First-principles data

| Formula | Space group | Case | Theory | Remark | Result |
|---|---|---|---|---|---|
| low-density amorphous structure of InGaZnO4 at 5.24 grams per cubic centimetre | - | In atom (neighbours O at 2.08, 2.09, 2.21, 2.23, 2.29 and 2.56 Å; nearest metal Zn at 2.84 Å; 5.76 Å from the defect) at an O vacancy (charge +1; the missing O was bonded to 1 In, 1 Ga and 1 Zn; nearest metals In at 2.3 Å, Zn at 2.6 Å, Zn at 2.8 Å, Ga at 2.9 Å and In at 3.1 Å) | r2SCAN | a learned potential made the glass; it may ionize in a larger cell; this form is never the stable one in HSE06 | net s spin on the atom (in its PAW sphere) 0.003 electrons; net p spin on the atom (in its PAW sphere) 0.000 electrons; net d spin on the atom (in its PAW sphere) 0.000 electrons |
| hydroxylated α-cristobalite SiO2(101) with 4.9 single silanols per nm² | - | reaction O-SiMe3* + ZrCp(NMe2)3 → O-Zr(C5H5)(NMe2)2* + SiMe3(NMe2) (inhibitor's displacement; following O-H* + SiMe3(NMe2) → O-SiMe3* + HNMe2; the grafted Si is bonded to one O of the surface), slab model with a 1.63 nm² lateral cell | r²SCAN+rVV10 | not checked against measurements; a lower path may exist | activation barrier (from the adsorbed state) 2.19 eV; transition-state energy (relative to the separated reactants) 0.99 eV; reverse barrier (from the adsorbed products) 0.79 eV |
| α-Al2O3 | R-3c | Si on Al's site next to interstitial H, charge -1, C3 symmetry | HSE06 at r²SCAN's lattice | - | bond length H-Si (at the defect) 1.403 Å |